| crystal | functional | remark | result |
|---|---|---|---|
| H_i in a-Sn-Zn-O (Sn:Zn = 1:2) | HSE06 (relaxed in HSE06) | a learned potential made the glass; not checked against measurements; the RPA puts such levels lower in energy; some of its traps are shallow in r2SCAN, and may ionise in a larger cell | standard deviation over sites of the transition level (+1/-1) 0.25 eV; standard deviation over sites of the transition level (+1/-1, after any downhill hop at each charge) 0.24 eV; standard deviation over sites of the transition level (+1/-1, counting only the hydride at -1) 0.25 eV |
| O-site vacancy in amorphous quaternary In–W–Zn–O, In:W:Zn = 3:1:2 | HSE06 hybrid DFT | a learned potential made the glass; not checked against measurements; the RPA puts such levels lower in energy; single trapped electrons weren't searched, and may be lower in hybrids; some of its traps are shallow in r2SCAN, and may ionise in a larger cell; at some sites another trap is over 1 eV lower | standard deviation over sites of the transition level (+2/0) 0.37 eV; standard deviation over sites of the transition level (+2/0, after any downhill hop at each charge) 0.27 eV |
| F_O in amorphous Ga-Zn oxide (Ga:Zn = 1:1) | r2SCAN meta-GGA | a learned potential made the glass; not checked against measurements; some of its traps are shallow in r2SCAN, and may ionise in a larger cell | standard deviation over sites of the transition level (+1/-1) 0.20 eV |
| oxygen interstitial defect in amorphous In-Ga-Zn oxide of metal composition In:Ga:Zn = 5:1:6 | DD-PBE0 | a learned potential made the glass; not checked against measurements, and a related check on crystals missed | standard deviation over sites of the transition level (0/-2) 0.14 eV; standard deviation over sites of the transition level above valence band (0/-2) 0.13 eV |
| O-site vacancy in amorphous quaternary In–Ga–Zn–O, In:Ga:Zn = 3:2:1 | HSE06 (relaxed in HSE06) | a learned potential made the glass; not checked against measurements; the RPA puts such levels lower in energy; some of its traps are shallow in r2SCAN, and may ionise in a larger cell; at some sites another trap is over 1 eV lower | standard deviation over sites of the transition level (+2/0, after any downhill hop at each charge) 0.25 eV |
| hydrogen interstitial defect in amorphous In-Al-Zn oxide of metal composition In:Al:Zn = 3:1:2 | HSE06 (relaxed in HSE06) | a learned potential made the glass; not checked against measurements; the RPA puts such levels lower in energy | standard deviation over sites of the transition level (+1/-1, counting only the hydride at -1) 0.20 eV |
| H_i in a-In-Sn-O (In:Sn = 9:1) | r2SCAN meta-GGA | a learned potential made the glass; not checked against measurements; the RPA puts such levels lower in energy | standard deviation over sites of the transition level (+1/-1, counting only the hydride at -1) 0.17 eV |
| interstitial hydrogen in amorphous indium–gallium–tin–zinc oxide, In:Ga:Sn:Zn = 2:1:1:2 | r2SCAN meta-GGA | a learned potential made the glass; not checked against measurements; the RPA puts such levels lower in energy | standard deviation over sites of the transition level (+1/-1, counting only the hydride at -1) 0.16 eV |